Simulation summary

Q: What does CCSD(T)//PBE0-D3(BJ) give for the gas-phase reaction PdCp(allyl) + H2O → PdCp(OH) + propene (remark: not checked against measurements; a ground state's spin is unsure)?
A: The reaction enthalpy change, ΔH_rxn (298 K) is 181.9 kJ/mol.

Task: estimate the ωB97M(2)//PBE0-D3(BJ) result for the gas-phase reaction Zr(OMe)3(OtBu) → Zr(OH)(OMe)3 + Me2C=CH2 (remark: not checked against measurements).
Answer: reaction enthalpy change, ΔH_rxn (298 K) 75.2 kJ/mol

Task: estimate the ωB97M-V//ωB97X-D3(BJ) result for the gas-phase reaction MoO2Br2 + SiH3OSiOSiH3 → MoO2(SiBr(OSiH3)2)Br (second reactant: a molecular model of a twofold Si, which is a silylene; surface modeled: silica) (remark: not checked against measurements; a species has a lower, rearranged form).
Answer: enthalpy change from reactants to products at 298 K -117.5 kJ/mol, ΔGr at 1 bar and 100 °C -51.9 kJ/mol, ΔGr at 1 bar and 200 °C -32.7 kJ/mol, ΔGr at 1 bar and 300 °C -13.4 kJ/mol and ΔGr at 1 bar and 400 °C 5.9 kJ/mol

Q: What does ωB97M-V//PBE0-D3(BJ) give for the gas-phase reaction Sn(iPr-amd)2 + H2O → Sn(OH)(iPr-amd) + HiPr-amd (iPr-amd: N,N'-diisopropylacetamidinato) (remark: not checked against measurements)?
A: The reaction enthalpy change, ΔH_rxn (298 K) is 11.8 kJ/mol, the ΔrG (298 K, 1 bar) is -14 kJ/mol, the ΔrG (500 K, 1 bar) is -31 kJ/mol and the ΔrG (700 K, 1 bar) is -48 kJ/mol.

Q: What does CCSD(T)//ωB97X-D3(BJ) give for the gas-phase protolysis WOCl4 + CH3OH → WO(CH3O)Cl3 + HCl (remark: the same calculation in ωB97M-V missed its lab check on transition metals' reaction enthalpies)?
A: The enthalpy change from reactants to products at 298 K is -39.4 kJ/mol.

Q: What does CCSD(T)//ωB97X-D3(BJ) give for the gas-phase insertion MoOCl4 + SiCl2 → MoO(SiCl3)Cl3 (remark: the same calculation in ωB97M-V missed its lab check on transition metals' reaction enthalpies)?
A: The enthalpy change from reactants to products at 298 K is -196.7 kJ/mol.

Task: estimate the ωB97M(2)//PBE0-D3(BJ) result for the gas-phase reaction CH3N(CH3)CH2CHCH2 → HN(CH3)2 + CH2CCH2 (remark: not checked against measurements).
Answer: molar enthalpy of reaction at 298 K 122.1 kJ/mol

Task: estimate the CCSD(T)//PBE0-D3(BJ) result for the gas-phase reaction ZnMe(OMe) → ZnHMe + HCHO (remark: not checked against measurements).
Answer: reaction enthalpy change, ΔH_rxn (298 K) 126.1 kJ/mol

Task: estimate the PBE0-D3(BJ)//ωB97X-D3(BJ) result for the gas-phase ligand-exchange reaction HfCl4 + SiH2I2 → HfCl3I + SiH2ClI (remark: not checked against measurements).
Answer: enthalpy change from reactants to products at 298 K 4.0 kJ/mol

Q: What does ωB97M(2)//PBE0-D3(BJ) give for the gas-phase reaction GeMe3(StBu) → GeMe3(SH) + Me2C=CH2 (remark: not checked against measurements)?
A: The reaction enthalpy change, ΔH_rxn (298 K) is 70.6 kJ/mol.

Q: What does r2SCAN-D4//PBE0-D3(BJ) give for the gas-phase reaction Hf(NMe2)3(OiPr) → Hf(NMe2)3(OH) + propene (remark: not checked against measurements)?
A: The reaction enthalpy change, ΔH_rxn (298 K) is 73.2 kJ/mol.

Task: estimate the RPBE//PBE0-D3(BJ) result for the gas-phase reaction Rh(EtCp)(chd) → Rh(EtCp) + chd (chd: 1,3-cyclohexadiene) (remark: not checked against measurements).
Answer: molar enthalpy of reaction at 298 K 277.7 kJ/mol

Task: estimate the PBE0-D3(BJ)//ωB97X-D3(BJ) result for the gas-phase abstraction BCl3 + CH3 → BCl2 + CH3Cl.
Answer: enthalpy change from reactants to products at 298 K 139.5 kJ/mol

Q: What does ωB97M-V//ωB97X-D3(BJ) give for the gas-phase conversion of NbF5 to Nb(CH3O)F4 via protonolysis by CH3OH with release of HF (remark: this method missed its lab check on transition metals' reaction enthalpies)?
A: The enthalpy change from reactants to products at 298 K is 3.7 kJ/mol, the ΔGr at 1 bar and 100 °C is 5.6 kJ/mol, the ΔGr at 1 bar and 200 °C is 6.5 kJ/mol, the ΔGr at 1 bar and 300 °C is 7.3 kJ/mol and the ΔGr at 1 bar and 400 °C is 8.1 kJ/mol.

Q: What does PBE0-D3(BJ) give for the gas-phase reaction SeMe2 + NH3 → SeMe(NH2) + CH4 (remark: not checked against measurements)?
A: The reaction enthalpy change, ΔH_rxn (298 K) is 30.6 kJ/mol and the molar reaction entropy Δ_rS_m at 298 K and 1 bar is -5 J/(mol K).

Q: What does PBE0-D3(BJ)//ωB97X-D3(BJ) give for the gas-phase ligand-exchange reaction SiCl(CH3)3 + Si2H6 → SiH(CH3)3 + SiH3SiH2Cl (remark: not checked against measurements)?
A: The enthalpy change from reactants to products at 298 K is 29.4 kJ/mol.

Q: What does r2SCAN-D4//ωB97X-D3(BJ) give for the gas-phase reaction Al(CH3CH(CH3)O)(CH3)2 + Si(O)(OSiH3)3 → Al(CH3CH(CH3)O)(CH2)(CH3) + Si(OH)(OSiH3)3 (second reactant: a molecular model of a non-bridging oxygen, which is an Si-O radical; surface modeled: silica) (remark: not checked against measurements; the pair has a much lower bound form, so the molecule may stay on the site instead)?
A: The enthalpy change from reactants to products at 298 K is -93.4 kJ/mol.

Q: What does PW6B95-D3(BJ)//ωB97X-D3(BJ) give for vapor-phase SiF2 insertion into a bond of SiH2Cl2 producing SiHCl2SiHF2?
A: The enthalpy change from reactants to products at 298 K is -113.5 kJ/mol.

Q: What does CCSD(T)//PBE0-D3(BJ) give for the gas-phase reaction SiI3OCH(CH2N(CH3)2)(CH3) → SiI3OCH(CH2NCH3)(CH3) + CH3 (remark: not checked against measurements; a species has a lower, rearranged form)?
A: The molar enthalpy of reaction at 298 K is 307.8 kJ/mol.

Q: What does ωB97M-V//PBE0-D3(BJ) give for the gas-phase reaction BCl2(NEtMe) → BHCl2 + MeN=CHMe (remark: not checked against measurements)?
A: The reaction enthalpy change, ΔH_rxn (298 K) is 211.4 kJ/mol, the ΔrG (298 K, 1 bar) is 160 kJ/mol, the ΔrG (500 K, 1 bar) is 124 kJ/mol and the ΔrG (700 K, 1 bar) is 88 kJ/mol.

Task: estimate the ωB97M(2)//PBE0-D3(BJ) result for the gas-phase reaction SiF3CH3 → CH3 + SiF3.
Answer: molar enthalpy of reaction at 298 K 431.2 kJ/mol

Task: estimate the PBE0-D3(BJ) result for the gas-phase reaction ZrCp(NMe2)3 + NH3 → Zr(NH2)(NMe2)3 + CpH (remark: not checked against measurements).
Answer: reaction enthalpy change, ΔH_rxn (298 K) 93.4 kJ/mol and molar reaction entropy Δ_rS_m at 298 K and 1 bar 56 J/(mol K)

Q: What does RPBE//PBE0-D3(BJ) give for the gas-phase reaction CH3CH(CH3)NCH2 → CH3CHCH2 + CH2NH (remark: not checked against measurements)?
A: The molar enthalpy of reaction at 298 K is 62.7 kJ/mol.

Task: estimate the PBE0-D3(BJ)//ωB97X-D3(BJ) result for the gas-phase abstraction Ru(cymene)(tmm) + OH → Ru(cyclo[C(CH(CH2)(CH3))CHCHC(CH3)CHCH])(tmm) + H2O (cymene: p-cymene, tmm: trimethylenemethane) (remark: the same calculation in ωB97M-V missed its lab check on transition metals' reaction enthalpies).
Answer: enthalpy change from reactants to products at 298 K -69.6 kJ/mol